Simulation summary

Q: What does AM05 give for LiSr2AgO4 (space group P4/mmm) (-1.5% uniaxial strain along [001])?
A: The cell volume per atom is 13.8 Å3/atom.

Task: estimate the DFT (r2SCAN) result for La4O12Si2Y (space group Cm, no. 8).
Answer: cell volume per atom 13.9 Å3/atom